DFT results

[r²SCAN] Zr3HfTi2Pd6 (Cmmm): DOS within ~0.4 eV of EF = 0.927 states/eV per atom, energy relative to the composition-weighted average of ZrTiPd2 and ZrHfPd2 in their P4/mmm forms = 2.950 meV/atom
[HSE] ScAlTa2O8 (Cmmm), (100) surface, 9.7 Å film: surface energy per unit area = 2.42 J m⁻²